Computed values

ordered Tl₂Cd₀.₅Hg₀.₅SiSe₄ (No. 111); evGW0@r2SCAN; onset of strong absorption (10 per μm): 2.698 eV; reflectance at 589 nm: 26.34 %; refractive index at 589 nm: 3.109; refractive index at 193 nm: 1.809; extinction coefficient at 193 nm: 2.077
Au1 Br6 Cu1 K2 (No. 139); DFT-r2SCAN; onset of strong absorption (10 per μm): 0.599 eV; refractive index at 589 nm: 1.196; extinction coefficient at 589 nm: 1.111; refractive index at 193 nm: 2.017; extinction coefficient at 193 nm: 0.446
KFeF6 (R-3); DFT-HSE06 (remark: doubtful: the result may have an error that comes from the set-up or the analysis); onset of strong absorption (10 per μm): 4.102 eV; reflectance at 589 nm: 7.367 %; refractive index at 589 nm: 1.745; extinction coefficient at 589 nm: 0.000; refractive index at 193 nm: 1.722; extinction coefficient at 193 nm: 0.455
KBaHgSb (F-43m); DFT-r2SCAN; onset of strong absorption (10 per μm): 1.382 eV; reflectance at 589 nm: 52.40 %; refractive index at 589 nm: 4.081
Br1 H1 S1 Ti1 (No. 160), in the unit cell of TiSHCl; rVV10; onset of strong absorption (10 per μm): 1.446 eV; reflectance at 589 nm: 33.89 %; refractive index at 589 nm: 3.724; extinction coefficient at 589 nm: 0.464; refractive index at 193 nm: 1.208; extinction coefficient at 193 nm: 1.711
NaGaTe2 (P-4m2); DFT-r2SCAN; onset of strong absorption (10 per μm): 2.625 eV; reflectance at 589 nm: 22.59 %; refractive index at 589 nm: 2.805; extinction coefficient at 589 nm: 0.119; refractive index at 193 nm: 1.752; extinction coefficient at 193 nm: 2.139
ScGaN2 (P-3m1); M05; onset of strong absorption (10 per μm): 3.525 eV; reflectance at 589 nm: 22.29 %; refractive index at 589 nm: 2.789; extinction coefficient at 589 nm: 0.000; refractive index at 193 nm: 3.283; extinction coefficient at 193 nm: 1.351
Cr1 Si2 (No. 70); TASK; onset of strong absorption (10 per μm): 1.127 eV; reflectance at 589 nm: 51.15 %; refractive index at 589 nm: 4.870; extinction coefficient at 589 nm: 2.328; refractive index at 193 nm: 2.970; extinction coefficient at 193 nm: 3.300 [experiment: Cr1 Si2 (P6222): refractive index 5.697 (at 13776 nm, polycrystalline film)]
As2 La1 Na3 (No. 164); WC; onset of strong absorption (10 per μm): 1.575 eV; reflectance at 589 nm: 46.85 %; refractive index at 589 nm: 3.567; extinction coefficient at 589 nm: 2.447; refractive index at 193 nm: 0.794; extinction coefficient at 193 nm: 1.739
K1 Na1 Po1 (No. 129); Hartree-Fock; onset of strong absorption (10 per μm): 7.170 eV; reflectance at 589 nm: 7.047 %; refractive index at 589 nm: 1.723; extinction coefficient at 589 nm: 0.000; refractive index at 193 nm: 2.055; extinction coefficient at 193 nm: 0.000
stannite Ag₂ZnSnS₄; DFT-PBEsol; onset of strong absorption (10 per μm): 1.794 eV; reflectance at 589 nm: 24.88 %; refractive index at 589 nm: 2.820; extinction coefficient at 589 nm: 0.651; refractive index at 193 nm: 2.139; extinction coefficient at 193 nm: 1.843
Cs1 O8 Sc1 Se2 (No. 164); DD-RSH-CAM; onset of strong absorption (10 per μm): 9.372 eV; reflectance at 589 nm: 4.298 %; refractive index at 589 nm: 1.523; extinction coefficient at 589 nm: 0.000; refractive index at 193 nm: 1.626; extinction coefficient at 193 nm: 0.000
SrCu3InS4 (Ama2); DFT-HSE06; onset of strong absorption (10 per μm): 2.922 eV; reflectance at 589 nm: 22.77 %; refractive index at 589 nm: 2.826; extinction coefficient at 589 nm: 0.015; refractive index at 193 nm: 2.513; extinction coefficient at 193 nm: 1.528
stannite Cu₂ZnSiS₄ (No. 121); DD-r2SCANH; onset of strong absorption (10 per μm): 3.754 eV; reflectance at 589 nm: 19.81 %; refractive index at 589 nm: 2.604; extinction coefficient at 589 nm: 0.000; refractive index at 193 nm: 2.946; extinction coefficient at 193 nm: 1.179
Al1 Ga1 S1 Se1 Te1 (No. 1), under biaxial strain of -1.5% in the (100) plane, other dimensions fixed; DFT-HSE06; onset of strong absorption (10 per μm): 3.395 eV; reflectance at 589 nm: 21.11 %; refractive index at 589 nm: 2.700; extinction coefficient at 589 nm: 0.000; refractive index at 193 nm: 2.505; extinction coefficient at 193 nm: 2.272
As4 S3 Se2 (No. 15), -3.6% uniaxial strain parallel to [100]; rev-vdW-DF2; onset of strong absorption (10 per μm): 1.371 eV; reflectance at 589 nm: 42.94 %; refractive index at 589 nm: 4.074; refractive index at 193 nm: 1.544; extinction coefficient at 193 nm: 1.855